Computed values

1. lithium fluoride in Fm-3m: SCAN C33 143 GPa, C44 68.1 GPa, C66 68.1 GPa; vs experiment: C44 62.8 GPa (NaCl type, single crystal)
2. half-Heusler zirconium nickel stannide in F-43m: MS2 C33 262 GPa, C44 73.7 GPa, C66 73.7 GPa
3. α-GeTe in R3m: BLYP C33 6.3 GPa, C44 6.0 GPa, C66 18.8 GPa